First-principles data

V2Al [Cmcm]; r²SCAN; unit-cell parameter a 4.251 Å; unit-cell edge length b 9.392 Å; c-axis lattice parameter 4.162 Å; theoretical density 5.151 g cm⁻³; mean distance to the closest neighbouring atom 2.558 Å
ZnCoCr3AlSe8 [R3m, no. 160]; PBEsol (remark: not the ground state); atomic volume 19.9 Å³ per atom
RbMgAuTe2 [Cmme, no. 67]; PET-MAD-S 1.6 (machine-learned potential); formation energy per atom -0.90 eV atom⁻¹
Ir2Ni [Cmmm]; PBEsol; theoretical density 18.86 g cm⁻³; mean distance to the closest neighbouring atom 2.612 Å; unit-cell parameter a 3.755 Å; unit-cell edge length b 11.26 Å; c-axis lattice parameter 3.692 Å
TaSn3S8 [P-3m1, no. 164]; OFR2; DOS within ~0.4 eV of EF 0.181 states/eV per atom
Pd4AuIn [C2/m, no. 12]; r²SCAN; formation energy per atom -0.35 eV atom⁻¹
CsRbRhCl4Br2 [I-4m2, no. 119]; PBEsol; magnetization M 0.11 μB per atom
BeCu2SiS4 [Ama2, no. 40]; HSE06; relative energy vs. I-42m ordering 0.686 meV atom⁻¹
Ca3ZnO [Pm-3m, no. 221], +2% equibiaxial strain in (110); HSE06; calculated band gap 0.00 eV
NiPd3Au3Al [C222, no. 21]; EAM (force field) (remark: doubtful: it relaxed to a cell whose proportions differ from the given one's by over 8%); K0 158 GPa
ZrTe5 [Cmcm, no. 63], +1.5% strain along [001], no Poisson relaxation; r²SCAN+D3(BJ); mean distance to the closest neighbouring atom 2.885 Å; smallest first-neighbour distance of zirconium 2.964 Å; longest Zr–neighbour distance in the first coordination sphere 3.001 Å
CaPb2Te3 [P-3m1, no. 164], cell parameters taken from SrPb2Te3; SCAN+rVV10; calculated direct band gap 1.354 eV
TiSe2 [P6_3mc, no. 186], -0.8% equibiaxial strain in (0001); rev-vdW-DF2; DOS within ~0.2 eV of EF 0.348 states/eV per atom; total energy per atom referenced to zero strain 1.032 meV atom⁻¹; avg. in-plane stress (+ = tension) -0.901 GPa
Ti2WSi3C6 [P3m1, no. 156]; PET-OMat-S (machine-learned potential); K0 187 GPa
Mg3CdPbO6 [R3m, no. 160], cell parameters taken from Mg3CdSnO6; LDA; DOS within ~0.4 eV of EF 0.414 states/eV per atom
Cs3RhF6 [Fm-3m]; PET-MAD-S 1.6 (machine-learned potential) (remark: without LO-TO splitting); highest phonon wavenumber at q = 0 (without LO–TO splitting) 531 cm-1